{"compound": "Ga2SnTe", "space_group": "I-42d", "method": "PET-OMat-S (machine-learned potential)", "volume [Å³/atom]": 31.4}
{"compound": "Hf4SnC2As", "space_group": "P-6m2", "method": "DFT (r2SCAN)", "volume [Å³/atom]": 16.6}